Simulation summary

rev-vdW-DF2 gives SiH3 adsorbed on Ru/Si-terminated CsCl-type RuSi(110) precovered with 2.1 tmm per nm² (0.97 nm² cell, tmm: trimethylenemethane) a shortest bond from adsorbate Si to surface Ru of 2.39 Å, a shortest bond from adsorbate H to surface Ru of 1.72 Å and a longest Si-H bond length within the adsorbate of 1.76 Å.